Simulation summary

anti-CdCl2-type Cs₂O, +3% biaxial strain in the (0001) plane; PET-OMat-S (machine-learned potential) (remark: without LO-TO splitting); top zone-centre optical mode 243 1/cm
TiPt2Al [Fm-3m]; TM; V/N 15.0 Å³/atom